Q: What does r²SCAN+rVV10 give for Bi3 K3 S8 Sn1 (R-3m, No. 166)?
A: The mean electron effective mass is 0.54 electron masses.

Task: estimate the r²SCAN+rVV10 result for Cr2 Na3 Sc1 Te6 (C2/m, No. 12).
Answer: mean electron effective mass 2.70 electron masses

Task: estimate the r²SCAN result for Na2 S6 Sb2 Ti1 (C2/m, No. 12).
Answer: mean electron effective mass 3.60 electron masses

Task: estimate the r²SCAN result for La2MoO4(SeO3)2 (P-1).
Answer: mean electron effective mass 10.00 electron masses

Task: estimate the r²SCAN+rVV10 result for Rb2KBP2 (C2/c).
Answer: mean electron effective mass 0.64 electron masses

Task: estimate the r²SCAN+U result for Mn3 O24 P6 Sb2 Ti1 (P1, No. 1).
Answer: mean electron effective mass 4.00 electron masses

Task: estimate the r²SCAN+U+rVV10 result for Br4 K1 Mn1 Na1 (P2$_{1}$/m, No. 11).
Answer: mean electron effective mass 0.43 electron masses

Q: What does r²SCAN give for As2 Bi1 O8 Tl3 (P-3m1, No. 164)?
A: The mean electron effective mass is 0.54 electron masses.

Q: What does r²SCAN+rVV10 give for Ag1 As2 Cs4 Cu1 (C2/m, No. 12)?
A: The mean electron effective mass is 0.41 electron masses.

Task: estimate the r²SCAN result for Cu6 Fe2 S8 Sn1 (P-4m2, No. 115).
Answer: mean electron effective mass 3.70 electron masses

Task: estimate the r²SCAN+rVV10 result for Li2PaSe3 (Immm).
Answer: mean electron effective mass 3.10 electron masses

Q: What does r²SCAN+rVV10 give for C$_{15}$H$_{16}$O$_{4}$ (P2$_{1}$, No. 4)?
A: The mean electron effective mass is 10.00 electron masses.

Q: What does r²SCAN give for Ag2 Ba1 F8 Hf1 (P2/m, No. 10)?
A: The mean electron effective mass is 0.60 electron masses.

Task: estimate the r²SCAN+rVV10 result for C$_{10}$H$_{9}$CuN$_{3}$O$_{6}$PV (P-1, No. 2).
Answer: mean electron effective mass 18.00 electron masses

Task: estimate the r²SCAN+rVV10 result for rhenium tribromide (R-3m, No. 166).
Answer: mean electron effective mass 26.00 electron masses

Q: What does r²SCAN give for Au1 Np1 O5 (C2/m, No. 12)?
A: The mean electron effective mass is 15.00 electron masses.

Q: What does r²SCAN give for BaSnO3 (R-3)?
A: The mean electron effective mass is 0.40 electron masses.
Experimentally, BaSnO3 (cubic perovskite, Pm-3m) has an electron mass of 0.19 m_e (film, 1.6e+19 carriers per cm³, at or below this carrier density).

Task: estimate the r²SCAN result for S8 V9 (P1, No. 1).
Answer: mean electron effective mass 6.20 electron masses

Q: What does r²SCAN+rVV10 give for Ag1 B2 Cl8 Tl1 (R-3, No. 148)?
A: The mean electron effective mass is 1.10 electron masses.

Task: estimate the r²SCAN+rVV10 result for Si1 Te3 Y1 (P-31m, No. 162).
Answer: mean electron effective mass 0.49 electron masses

Task: estimate the r²SCAN+U result for Ac3 Co1 O6 (Cmc2$_{1}$, No. 36).
Answer: mean electron effective mass 17.00 electron masses

Task: estimate the r²SCAN+U+rVV10 result for I4 K1 Li1 Mn1 (I-4, No. 82).
Answer: mean electron effective mass 2.10 electron masses

Task: estimate the r²SCAN+U result for BaMnB2O5 (P21/c).
Answer: mean electron effective mass 0.64 electron masses

Q: What does r²SCAN give for Cs4EuMg3F12 (R-3m)?
A: The mean electron effective mass is 0.47 electron masses.

Q: What does r²SCAN give for O5 Se1 W1 (Cc, No. 9)?
A: The mean electron effective mass is 2.80 electron masses.

Task: estimate the r²SCAN+rVV10 result for Cs3La2ErTe6 (C2/m).
Answer: mean electron effective mass 0.54 electron masses

Q: What does r²SCAN+rVV10 give for I4 Na1 Rb1 Tl2 (P2/m, No. 10)?
A: The mean electron effective mass is 0.46 electron masses.

Q: What does r²SCAN give for CaZn2WN4 (Pmn21)?
A: The mean electron effective mass is 0.86 electron masses.

Q: What does r²SCAN+rVV10 give for Cl4 Na1 Sm1 (P-1, No. 2)?
A: The mean electron effective mass is 1.80 electron masses.

Q: What does r²SCAN+rVV10 give for Sb1 Sc1 Te4 Tl2 (P2/m, No. 10)?
A: The mean electron effective mass is 0.30 electron masses.

Q: What does r²SCAN+U give for manganese(III) metaphosphate (Cc, No. 9)?
A: The mean electron effective mass is 38.00 electron masses.

Q: What does r²SCAN+rVV10 give for C$_{5}$H$_{9}$N$_{2}$O$_{8}$Sm (C222$_{1}$, No. 20)?
A: The mean electron effective mass is 6.70 electron masses.